Sc2CF2 (space group R-3m) / r2SCAN / density 3.45 g/cm3 / formation energy with respect to competing phases 13 meV atom⁻¹ / cohesive energy 6.17 eV per atom
NdLi2Te2 (space group P-3m1) / r²SCAN+rVV10 / density 5.20 g/cm3 / formation energy with respect to competing phases 11 meV atom⁻¹ / density of states at the Fermi energy 0.22 per eV per atom
SiPH6I (space group Cm) / r²SCAN+D4 / density 2.11 g/cm3
BeMn2Li3P3 (space group Cm) / r2SCAN / density 2.72 g/cm3 / formation energy with respect to competing phases 47 meV atom⁻¹ / cohesive energy 3.48 eV per atom
FeLu2Li2O5 (space group Cm) / r²SCAN+U / density 7.42 g/cm3 / formation energy with respect to competing phases 52 meV atom⁻¹
TlLiO (space group P3m1) / r2SCAN / density 7.76 g/cm3 / formation energy with respect to competing phases 112 meV atom⁻¹ / cohesive energy 3.37 eV per atom
Ni4Li3O8 (space group C2/m) / r²SCAN+U / density 4.80 g/cm3 / formation energy with respect to competing phases 16 meV atom⁻¹
Sn2Ru3NiMg2 (space group P-4m2) / r2SCAN / density 8.82 g/cm3 / formation energy with respect to competing phases 12 meV atom⁻¹ / cohesive energy 4.36 eV per atom / density of states at the Fermi energy 0.51 per eV per atom